Simulation summary

crystal & space group & system & method & specific surface energy [J/m²] \\
\hline
PtAg2 & Cmcm & (010) surface & r2SCAN+rVV10 & 1.66 \\
Mg2CdS3 & Cmc21 & (100) surface & r2SCAN+rVV10 & 0.66 \\